First-principles data

| compound | space group | functional | average QTAIM charge of Mg [e] | average QTAIM charge of In [e] | average QTAIM charge of Si [e] |
|---|---|---|---|---|---|
| InMgSi | No. 11 | r2SCAN meta-GGA | 1.56 | -0.48 | -1.08 |